{"formula": "Al₄WTi", "sg": "Amm2", "xc": "PBE", "D(E) averaged from about 0.2 eV below to about 0.2 eV above EF [states/eV per atom]": 0.620}
{"formula": "MoFeSi₂", "sg": "P2₁", "case": "(001) facet, 14.0 Å thin film", "xc": "PBEsol", "surface energy σ [J/m²]": 2.68}
{"formula": "Mo₂W₅", "sg": "Fmmm", "case": "(100) facet, 7.9 Å thin film", "xc": "r²SCAN", "calculated band gap Eg [eV]": 0.00}
{"formula": "1T-Sc2CCl2", "sg": "P-3m1", "case": "sheet, 2 layers", "xc": "HSEsol", "electron affinity (EA) [eV]": 4.80}
{"formula": "Mo₃TiN₄", "sg": "P6₃/mmc", "xc": "WC", "D(E) averaged from about 0.4 eV below to about 0.4 eV above EF [states/eV per atom]": 0.453}
{"formula": "Ga₂TeSe", "case": "2D form", "xc": "r2SCAN+D3(BJ)", "remark": "doubtful", "VBM depth below vacuum [eV]": 5.37}
{"formula": "Ti₂SrBaO₆", "sg": "Fm3̄m", "xc": "PBEsol", "maximum zone-centre vibrational frequency of the computational cell [1/cm]": 780.5}
{"formula": "HfZrCN", "sg": "R3m", "case": "(11-20) surface, 9.7 Å film", "xc": "SevenNet-0 (machine-learned potential)", "surface energy σ [J/m²]": 2.53}